| Crystal | Case | Functional | Remark | Result |
|---|---|---|---|---|
| amorphous HfO2 surface with an OH density of 6.7 nm⁻² | reaction O-H* + Hf(NMe2)4 → O-Hf(NMe2)3* + HNMe2 (Hf(NMe2)4 = tetrakis(dimethylamido)hafnium) at a full inhibitor layer of dichlorodimethylsilane (bound by SiMe2Cl2 + H* → SiC2H6Cl* + HCl; 3.3 per nm²), less one molecule per cell,, simulation cell cross-section 1.19 nm² | rev-vdW-DF2//r2SCAN+rVV10 | not checked against measurements; one patch of a glass that a learned potential made | final-state energy with products adsorbed, relative to reactants at infinite separation -0.91 eV; reaction energy from the separated reactants to the separated products -0.89 eV |
| amorphous MoO3 with 4.1 OH per nm² (a model of molybdenum's native oxide), carrying the product of O-H* + Ru(EtCp)(NC4H4) → O-Ru(EtCp)* + pyrrole | reaction Ru(EtCp)* + H2 → RuH(EtCp)* + H* (with that H on an atom that held the fragment), 1.46 nm² cell | optB88-vdW//r2SCAN+rVV10 | not checked against measurements; one patch of a glass that a learned potential made; the precursor's own reaction is doubtful | final-state energy with products adsorbed, relative to reactants at infinite separation -0.07 eV |
| pristine W(110) | reaction AlCl3 → AlCl2* + Cl* at a full inhibitor layer of butanethiol (bound by BuSH → C4H9S* + ½ H2; 6.1 per nm²), less one molecule per cell,, simulation cell cross-section 1.48 nm² | optB88-vdW//r2SCAN+rVV10 | not checked against measurements; the inhibitors move aside, over an unknown barrier; the reference layer relaxed to a lower form | final-state energy with products adsorbed, relative to reactants at infinite separation -1.47 eV |
| a-WO3 with 4.1 OH/nm² (W native oxide model) | reaction C2H5O* + H2O → EtOH + OH* at a full inhibitor layer of ethanol (bound by EtOH + OH* → C2H5O* + H2O; 3.4 per nm²), simulation cell cross-section 1.46 nm² | rev-vdW-DF2//r2SCAN+rVV10 | r2SCAN+rVV10 missed its lab check on layers' densities and losses; one patch of a glass that a learned potential made | final-state energy with products adsorbed, relative to reactants at infinite separation 0.29 eV; reaction energy from the separated reactants to the separated products 0.34 eV; overall energy change from isolated reactants to isolated products (with annealing of the surface) 0.11 eV; desorption energy of the gaseous by-product 0.05 eV |
| pristine Cu(111) | reaction Ru(EtCp)(NC4H4) → Ru(EtCp)* + NC4H4* (Ru(EtCp)(NC4H4) = (ethylcyclopentadienyl)(pyrrolyl)ruthenium) at a full inhibitor layer of aniline (bound by aniline → C6H6N* + ½ H2; 5.4 per nm²), less one molecule per cell,, simulation cell cross-section 1.48 nm² | rev-vdW-DF2//r2SCAN+rVV10 | not checked against measurements; a surface atom is drawn up, over an unknown barrier | final-state energy with products adsorbed, relative to reactants at infinite separation 1.27 eV |
| pristine Mo(110) | reaction AlCl3 → AlCl2* + Cl* at a full inhibitor layer of butanethiol (bound by BuSH → C4H9S* + ½ H2; 5.9 per nm²), simulation cell cross-section 1.54 nm² | r2SCAN+rVV10 | not checked against measurements; other bonds change too; the inhibitors move aside, over an unknown barrier | final-state energy with products adsorbed, relative to reactants at infinite separation -0.62 eV |
| pristine Ru(0001) | reaction [C8H18O3P]H* + Ru(EtCp)2 → [C8H18O3P]Ru(EtCp)* + EtCpH (Ru(EtCp)2 = bis(ethylcyclopentadienyl)ruthenium) at a full inhibitor layer of octylphosphonic acid (bound by OctPO3H2 → PC8H18O3* + ½ H2; 5.7 per nm²), less one molecule per cell,, simulation cell cross-section 1.57 nm² | optB88-vdW//r2SCAN+rVV10 | not checked against measurements; a product has no bond to the surface, and might desorb; the reference layer relaxed to a lower form | final-state energy with products adsorbed, relative to reactants at infinite separation 1.81 eV |
| α-cristobalite SiO2(101) surface with a single-silanol density of 4.9 nm⁻² | reaction O-H* + HfCp(NMe2)3 → O-Hf(NMe2)3* + CpH (with further changes of bonds; HfCp(NMe2)3 = (cyclopentadienyl)tris(dimethylamido)hafnium), simulation cell cross-section 1.63 nm² | optB88-vdW//r2SCAN+rVV10 | not checked against measurements; other bonds change too; the gaseous product is hardly bound there | final-state energy with products adsorbed, relative to reactants at infinite separation -1.86 eV |
| H/O/TiN(111) with a full O layer on the next-layer N sites and an H:O ratio of 1:3, H sitting on O | reaction C5H13O3Si* + H2O → C5H14O3Si + OH* at a full inhibitor layer of trimethoxy(propyl)silane (bound by Si(nPr)(OMe)3 + H* → SiC5H13O2* + CH4O; 1.8 per nm²), simulation cell cross-section 1.62 nm² | RPBE//r2SCAN+rVV10 | r2SCAN+rVV10 missed its lab check on layers' densities and losses | final-state energy with products adsorbed, relative to reactants at infinite separation -0.70 eV; reaction energy from the separated reactants to the separated products -0.54 eV; desorption energy of the gaseous by-product 0.16 eV |
| NH2/OH/NH-terminated amorphous Si2N2O (1.7, 3.4 and 3.4 groups/nm², respectively) | reaction O-H* + Ru(dmbd)(CO)3 → O-Ru(CO)3(dmbd·H)* (Ru(dmbd)(CO)3 = tricarbonyl(2,3-dimethylbutadiene)ruthenium), simulation cell cross-section 1.18 nm² | rev-vdW-DF2//r2SCAN+rVV10 | not checked against measurements; its edge-sharing tetrahedra may be unusually reactive; one patch of a glass that a learned potential made; the slab has a lower form | energy of the adsorbed products relative to the separated reactants, with surface annealing -0.17 eV |
| amorphous Al2O3 surface with an OH density of 7.2 nm⁻² | reaction MoCl5 → MoCl4* + Cl* at a full inhibitor layer of phenylphosphonic acid (bound by PhPO3H2 + OH* → PC6H6O3* + H2O; 3.6 per nm²), less one molecule per cell,, simulation cell cross-section 1.11 nm² | r2SCAN+rVV10 | not checked against measurements; one patch of a glass that a learned potential made; the reference layer relaxed to a lower form; the slab has a lower form | final-state energy with products adsorbed, relative to reactants at infinite separation 0.59 eV |
| hydroxylated wurtzite ZnO(0001), with 5.6 bridging OH per nm² | reaction RuCp2 → Ru(C5H5)* + C5H5* (RuCp2 = bis(cyclopentadienyl)ruthenium), 1.08 nm² cell | ωB97M-V//r2SCAN+rVV10 | not checked against measurements; the polar slab has an unscreened field | final-state energy with products adsorbed, relative to reactants at infinite separation 0.76 eV |
| wurtzite CoO(0001) with 5.7 bridging OH per nm² (a model of native cobalt oxide) | reaction Ru(tmm)(CO)3 → C7H5O3Ru* + H* (by C-H scission, and then H2O leaves to the gas; Ru(tmm)(CO)3 = tricarbonyl(trimethylenemethane)ruthenium) at a full inhibitor layer of ethanol (bound by EtOH + OH* → C2H5O* + H2O; 5.7 per nm²), less one molecule per cell,, simulation cell cross-section 1.40 nm² | rev-vdW-DF2//r2SCAN+rVV10 | not checked against measurements; other bonds change too; the inhibitors move aside, over an unknown barrier; this method nearly closes the oxide's gap | final-state energy with products adsorbed, relative to reactants at infinite separation 1.08 eV; reaction energy from the separated reactants to the separated products 2.27 eV |
| clean NiAl (110) facet | reaction [C4H9S]* + MoCl5 → Cl* + [C4H9S]MoCl4 at a full inhibitor layer of butanethiol (bound by BuSH → C4H9S* + ½ H2; 6.5 per nm²), less one molecule per cell,, simulation cell cross-section 0.92 nm² | optB88-vdW//r2SCAN+rVV10 | not checked against measurements; the reference layer relaxed to a lower form | reaction energy from the separated reactants to the separated products -0.44 eV |
| Si(100)-(2×1), with one H on each dimer atom, carrying the product of Si-H* + Ru(C6H6)(chd) → Si-Ru(C6H6)(chd·H)* | reaction Ru(C6H6)(chd·H)* + H2 → RuH(C6H6)* + chd·H2, simulation cell cross-section 1.18 nm² | HSE06-D3(BJ)//r2SCAN+rVV10 | not checked against measurements; the gaseous product is hardly bound there | final-state energy with products adsorbed, relative to reactants at infinite separation 0.30 eV |
| amorphous Si3N4 with 4.3 NH2 and 4.3 NH per nm² | reaction [C6H5O]* + MoCl5 → Cl* + [C6H5O]MoCl4 at a full inhibitor layer of phenol (bound by phenol → C6H5O* + H*; 1.7 per nm²), less one molecule per cell,, 1.16 nm² cell | rev-vdW-DF2//r2SCAN+rVV10 | not checked against measurements; its edge-sharing tetrahedra may be unusually reactive; one patch of a glass that a learned potential made; the slab has a lower form | final-state energy with products adsorbed, relative to reactants at infinite separation -0.85 eV; reaction energy from the separated reactants to the separated products -0.08 eV |